Calculated properties

ordered Sn$_{0.5}$Ge$_{0.5}$ (Pmma, no. 51), (001)-oriented surface, 6.2 Å film, hydrogen-capped / DFT (LDA) / surface formation energy with respect to the bulk and H$_2$ molecules: 0.511 J m⁻²
Sn$_3$Ge$_2$Si (I$\bar{4}$m2, no. 119), (100)-oriented surface, 8.6 Å film, hydrogen-capped / SCAN+rVV10 (remark: doubtful: it includes the strain energy of another functional's geometry) / surface formation energy with respect to the bulk and H$_2$ molecules: 0.486 J m⁻²
Si (C2/m), (100) surface, 12.0 Å film, hydrogen-capped / DFT (r2SCAN) / surface formation energy with respect to the bulk and H$_2$ molecules: 0.059 J m⁻²
SnGe$_2$ (I4$_1$/amd, no. 141), (001)-oriented surface, 18.0 Å film, hydrogen-capped / r²SCAN+D3(BJ)+SOC (remark: doubtful: it includes the strain energy of another functional's geometry) / surface formation energy with respect to the bulk and H$_2$ molecules: 0.585 J m⁻²
GeSi$_5$ (Pmn2$_1$, no. 31), (010)-oriented surface, 11.6 Å film, hydrogen-capped / MS0 (remark: doubtful: it includes the strain energy of another functional's geometry) / surface formation energy with respect to the bulk and H$_2$ molecules: 0.010 J m⁻²
ordered Sn$_{0.5}$Ge$_{0.25}$Si$_{0.25}$ (Pm, no. 6), (010)-oriented surface, 14.8 Å film, hydrogen-capped / N12 (remark: doubtful: it includes the strain energy of another functional's geometry) / surface formation energy with respect to the bulk and H$_2$ molecules: 0.286 J m⁻²
SnGe$_4$C (I$\bar{4}$m2, no. 119), (100)-oriented surface, 7.6 Å film, hydrogen-capped / r²SCAN+SOC (remark: doubtful: it includes the strain energy of another functional's geometry) / surface formation energy with respect to the bulk and H$_2$ molecules: -0.237 J m⁻²
Ge (germanium) (P4$_2$/mnm, no. 136), (110)-oriented surface, 9.2 Å film, hydrogen-capped / DFT (r2SCAN) / surface formation energy with respect to the bulk and H$_2$ molecules: 0.313 J m⁻²
Sn$_3$GeSi$_2$ (Cm, no. 8), (010)-oriented surface, 8.5 Å film, hydrogen-capped / rMS-RPBEl (remark: doubtful: it includes the strain energy of another functional's geometry) / surface formation energy with respect to the bulk and H$_2$ molecules: 0.241 J m⁻²
SnGe$_5$ (Cmc2$_1$, no. 36), (100)-oriented surface, 12.3 Å film, hydrogen-capped / hybrid DFT (HSE06) (remark: doubtful: it includes the strain energy of another functional's geometry) / surface formation energy with respect to the bulk and H$_2$ molecules: 0.298 J m⁻²
Ge$_5$Si (P$\bar{6}$2m, no. 189), (10$\bar{1}$1)-oriented surface, 8.8 Å film, hydrogen-capped / TM (remark: doubtful: it includes the strain energy of another functional's geometry) / surface formation energy with respect to the bulk and H$_2$ molecules: 0.357 J m⁻²
ordered Sn$_{0.25}$Ge$_{0.75}$ (Pmm2, no. 25), (110)-oriented surface, 7.1 Å film, hydrogen-capped / hybrid DFT (HSE06) (remark: doubtful: it includes the strain energy of another functional's geometry) / surface formation energy with respect to the bulk and H$_2$ molecules: 0.417 J m⁻²
Sn2SiGe3 (I-4m2), (100) surface, 6.3 Å film, hydrogen-capped / DFT (r2SCAN) / surface formation energy with respect to the bulk and H$_2$ molecules: 0.327 J m⁻²
SnGeSi$_4$ (I$\bar{4}$m2, no. 119), (100)-oriented surface, 4.0 Å film, hydrogen-capped / DFT (PBEsol) / surface formation energy with respect to the bulk and H$_2$ molecules: 0.216 J m⁻²
alpha-tin (Fd$\bar{3}$m, no. 227), (311)-oriented surface, 7.9 Å film, hydrogen-capped / PBEsol+D3(BJ) (remark: doubtful: it includes the strain energy of another functional's geometry) / surface formation energy with respect to the bulk and H$_2$ molecules: 0.721 J m⁻²
ordered Ge$_{0.75}$Si$_{0.25}$ (I$\bar{4}$2d, no. 122), (110)-oriented surface, 7.9 Å film, hydrogen-capped / r²SCAN+D3(BJ) / surface formation energy with respect to the bulk and H$_2$ molecules: 0.396 J m⁻²
SnSi$_2$Ge$_3$ (C2/m, no. 12), (110)-oriented surface, 7.9 Å film, hydrogen-capped / SevenNet-0 (machine-learned potential) / surface formation energy with respect to the bulk and H$_2$ molecules: 0.090 J m⁻²
SiSn (Fmmm), (001) surface, 11.0 Å film, hydrogen-capped / DFT (r2SCAN) / surface formation energy with respect to the bulk and H$_2$ molecules: 0.818 J m⁻²
Ge$_3$Si$_2$C (I$\bar{4}$m2, no. 119), (100)-oriented surface, 7.4 Å film, hydrogen-capped / MACE-MPA-0 (machine-learned potential) / surface formation energy with respect to the bulk and H$_2$ molecules: -0.234 J m⁻²
Si$_3$Ge$_2$Sn (Cm, no. 8), (010)-oriented surface, 8.0 Å film, hydrogen-capped / rSCAN (remark: doubtful: it includes the strain energy of another functional's geometry) / surface formation energy with respect to the bulk and H$_2$ molecules: 0.193 J m⁻²
Sn$_3$Ge$_4$ (C2/m, no. 12), (001)-oriented surface, 12.8 Å film, hydrogen-capped / PET-MAD-S 1.6 (machine-learned potential) / surface formation energy with respect to the bulk and H$_2$ molecules: 0.582 J m⁻²
ordered Si$_{0.5}$Ge$_{0.25}$Sn$_{0.25}$ (Fmm2, no. 42), (010)-oriented surface, 19.4 Å film, hydrogen-capped / DFT (LDA) (remark: doubtful: it includes the strain energy of another functional's geometry) / surface formation energy with respect to the bulk and H$_2$ molecules: 0.204 J m⁻²
ordered Sn$_{0.2}$Ge$_{0.8}$ (I4$_1$/a, no. 88), (100)-oriented surface, 9.2 Å film, hydrogen-capped / DFT (LDA) (remark: doubtful: it includes the strain energy of another functional's geometry) / surface formation energy with respect to the bulk and H$_2$ molecules: 0.184 J m⁻²
GeSi4 (I41/amd), (001) surface, 13.7 Å film, hydrogen-capped / MS-B86bl (remark: doubtful: it includes the strain energy of another functional's geometry) / surface formation energy with respect to the bulk and H$_2$ molecules: 0.496 J m⁻²